Computed values

elementary step H₂O* → OH* + H* on the Ru(0001) surface precovered by 3.1 Me-amd nm⁻², 1.59 nm² cell, Me-amd: N,N'-dimethylacetamidinate; RPBE//rev-vdW-DF2 (remark: not checked against measurements); reaction energy (each species adsorbed separately): -0.17 eV
the reaction HCOOH* → CHOH* + O* on Ir(211) precovered with 1.8 CH2CHCH2 per nm², 1.09 nm² cell; rev-vdW-DF2 (remark: not checked against measurements); reaction energy (each species adsorbed separately): -0.50 eV